{"formula": "stillwellite-type PbBPO₅", "case": "point defect Liᵢ (q = 0), 24-atom supercell, elemental reference states", "xc": "AM05", "remark": "doubtful: it includes the strain energy of another functional's geometry", "defect formation enthalpy ΔHf [eV]": 0.65}
{"formula": "Nb₂WSe₂Te₄", "sg": "P3m1, trigonal", "case": "point defect V_Se (q = 0) (site 2 of 2), 36-atom supercell, elemental reference states", "xc": "HSE", "remark": "doubtful: it includes the strain energy of another functional's geometry", "defect formation enthalpy ΔHf [eV]": 4.08}